DFT results

H loss from cyclo[C(CH₂CH₃)CH₂CH₂CH₂CHCH]* to the surface, giving cyclo[C(CH₂CH₃)CH₂CH₂CHCHCH]* + H*, on Mo(321); RPBE//rev-vdW-DF2 (remark: not checked against measurements); reaction energy E_rxn, non-interacting separate adsorbates: -0.15 eV
calcium-doped ZrO₂, monoclinic P21/c polymorph, 3.12% cation-site substitution, 1.56% of O sites vacant as compensation, stress-free, one quasi-random Zr31CaO63 cell; DFT-LDA; one third of the trace of the static dielectric tensor at fixed strain: 19.2; smallest eigenvalue of the static ε_r tensor at zero strain change: 15.9; intermediate principal low-frequency dielectric constant at constant strain, ionic plus electronic: 20.1; largest eigenvalue of the static dielectric tensor at fixed strain: 21.7
a-InGaZnO (In:Ga:Zn = 1:3:6), O atom (bonded to 1 In, 1 Ga and 2 Zn; 2.82 Å from the defect) at interstitial H (charge +1; as a hydroxyl; nearest metals Zn at 2.2 Å, Zn at 2.4 Å, Zn at 2.4 Å, Ga at 2.6 Å and Zn at 2.8 Å); r2SCAN meta-GGA (remark: not checked against measurements; a learned potential made the glass; includes a lasting rearrangement of the glass; without the cell's charged background, about 0.2 eV higher per unit of positive charge; with the core hole its sign may differ); O 1s XPS binding energy shift (initial-state approximation) referenced to the mean of all O sites in the defect-free film: 0.59 eV; O 1s binding energy shift without final-state effects, relative to the same atom in the absence of the defect: 0.10 eV
supported Mo_3 cluster on 1L PtSe₂ (1T polytype), lowest form found, unreacted with the surface; rev-vdW-DF2 (remark: the same calculation in r2SCAN+rVV10 missed its lab check; rests on an intact structure that is metastable against reacting with the surface; a lower structure may have been missed; the flat form isn't level); energy gain per atom on clustering of isolated adatoms (positive if clustering is favourable): 1.47 eV; energy to remove one atom from the cluster as an isolated adatom: 2.56 eV; energy per metal atom referenced to the bulk phase of the metal: 2.96 eV; cohesive energy per atom of the adsorbed cluster, including its bonding to the surface, vs. free atoms (positive = bound): 3.80 eV